Task: estimate the r2SCAN meta-GGA result for HfPtNi2 (#123) (at the lattice parameters of HfPtPd2).
Answer: lowest q = 0 optical phonon frequency ν_opt (minus sign if imaginary) 78.66 cm⁻¹